DFT results

Formula	System	Functional	Remark	Result
gaseous SnH(NH2)2	name: diamidohydridotin	ωB97M-V without VV10//ωB97X-D3(BJ)	not checked against measurements	isotropic static electronic polarizability 9.98 Å³
gaseous C2HF3	name: trifluoroethylene	r2SCAN-D4//ωB97X-D3(BJ)	this method's mean absolute error is over its lab check's limit; the ion is at best metastable	electron affinity E(optimized neutral) − E(optimized anion) -0.46 eV
Ru(0001) at a terrace loading of 1.0 F/nm²	etch step *RuO + *F → RuOF(g) (the Ru is an adatom, and takes F from the terrace), in-plane supercell area: 1.01 nm2	RPBE//r2SCAN+rVV10	not checked against measurements; a higher saddle may lie on the way; the saddle may be that of another motion	forward activation energy 0.31 eV
reactant complex of the gas-phase ligand exchange Cu(acac)2 + AlCl3 → Cu(acac)Cl + Al(acac)Cl2	doublet; acac: acetylacetonate	ωB97X-D3(BJ)	-	length of the Cu–O bond that is cleaved in the reaction 1.97 Å; MBO of the Cu–O bond that breaks in the reaction 0.85; length of the Al–Cl bond that is cleaved in the reaction 2.14 Å; MBO of the Al–Cl bond that breaks in the reaction 1.02; Cu-Cl internuclear distance for the bond formed in going from reactants to products 2.76 Å; copper-chlorine bond order from Mayer analysis for the bond that the reaction forms 0.17
host Zn-O bond close to the interface of an amorphous HfO2 film on amorphous In3GaZn2O8	0.9 Å into the amorphous HfO2 from interface 1, total charge 0, reaction: among the atoms of Zn-O + HF, a step that breaks O-H and Hf-O and forms Zn-O, O-Hf and O-H	hybrid DFT (HSE06)	one path at one site in one model; a more direct path may be much lower; more than one step, with one saddle converged; not checked against measurements	forward activation energy 1.19 eV; reverse barrier 1.77 eV
4H-SiC with a nitrided SiO2 dielectric on its polar faces	O atom (bonded to 2 Si at 1.61 to 1.62 Å with an angle of 144°; 4.7 Å from the defect's centre; 3.2 Å into the amorphous SiO2 from the interface at the Si face (0001) of 4H-SiC) at an O vacancy (charge 0; 5.4 Å into the amorphous SiO2 from the interface at the Si face (0001) of 4H-SiC) in a stack	PBEsol ΔSCF on HSE06 geometries	atoms' shifts narrowly missed their lab check; one small model of the interface	O 1s core-level shift (CLS) referenced to the same atom in the defect-free cell -0.01 eV; O 1s core-level shift in the initial-state approximation, with respect to the same atom in the absence of the defect 0.02 eV; O 1s chemical shift due to final-state effects, relative to the same atom in the defect-free system -0.03 eV
CH3-terminated amorphous SiO2 (4.1 Si-CH3 nm⁻²)	C atom (in CHF2; bonded to H and 2 F, and to C of the surface) of reacted CF2 (turned into CHF2 (with H from the slab, on C)), 0.69 nm⁻² coverage	HSE06 ΔSCF on r2SCAN+rVV10 geometries	not checked against measurements; one small patch, and a learned potential made the glass; other products may be lower	C 1s BE shift from C with 2 bonded F neighbors in CF2 vapor -3.84 eV
the gas-phase reaction Sb(vinyl)3 → SbH(vinyl)2 + C2H2	-	r2SCAN-D4//PBE0-D3(BJ)	not checked against measurements	ΔrH(298 K) 168.4 kJ/mol